| Formula | Symmetry | Method | E_f [eV per atom] |
|---|---|---|---|
| Ru6Al5P | Immm | r2SCAN meta-GGA | -0.72 |
| ZnCu2PdY4 | R-3m | r2SCAN meta-GGA | -0.43 |
| MnPbCl6 | R-3m | r2SCAN+U+rVV10 | -1.06 |
| Ni11YSi | C2/m | r2SCAN meta-GGA | -0.24 |
| Zn2PdRh | P4/mmm | r2SCAN meta-GGA | -0.56 |
| RbIBr3 | Pmmn | r2SCAN+rVV10 | -0.82 |
| Ni5BaSb2 | Immm | r2SCAN meta-GGA | -0.14 |
| AlPd14Hf | P4/mmm | r2SCAN meta-GGA | -0.39 |
| Zn4Ag4Ca3 | C2/m | r2SCAN meta-GGA | -0.23 |
| Hg3NpSe2Cl6 | C2/m | r2SCAN+rVV10 | -1.22 |
| Rb3Ac2USe6 | C2/m | r2SCAN+rVV10 | -1.93 |
| Au2La2As3 | C2/m | r2SCAN meta-GGA | -1.04 |
| Au2Pd3Sc | Cmmm | r2SCAN meta-GGA | -0.65 |
| yttrium oxysulfide (Y2O2S) | Immm | r2SCAN meta-GGA | -3.44 |
| K4TlCl5 | Immm | r2SCAN+rVV10 | -2.07 |
| C4H4N4Cl2 | P2_1/c | r2SCAN+rVV10 | -0.15 |
| ZrTl2Se3 | P2_1/m | r2SCAN+rVV10 | -1.05 |
| Al13Mg7 | P-3m1 | r2SCAN meta-GGA | 0.02 |
| Rb2BiCu3F12 | C2/m | r2SCAN+U | -2.27 |
| Zn2Cu15Ba2 | R-3m | r2SCAN meta-GGA | 0.02 |
| GaPdZr | P6_3/mmc | r2SCAN meta-GGA | -0.77 |
| URb5S5 | C2/m | r2SCAN+rVV10 | -1.44 |
| Mn5Mo2SiB2 | P4/mbm | r2SCAN meta-GGA | -0.19 |
| LaPd4Ga2Al | R-3m | r2SCAN meta-GGA | -0.80 |
| La2Ni4Sb3P | P-4m2 | r2SCAN meta-GGA | -0.78 |
| Bi2NdTl3S6 | C2/m | r2SCAN+rVV10 | -0.90 |
| CuPd3Sr2Ge4 | P-4m2 | r2SCAN meta-GGA | -0.64 |
| Pa2CuLiS5 | Cmc2_1 | r2SCAN meta-GGA | -1.58 |
| Cr8Ir | I4/mmm | r2SCAN meta-GGA | 0.01 |
| Rb2Mn2USe6 | C2/m | r2SCAN+rVV10 | -1.21 |
| ZnPt9Mg2 | P4/mmm | r2SCAN meta-GGA | -0.54 |
| MoNaSbO5 | P2_1/c | r2SCAN meta-GGA | -1.97 |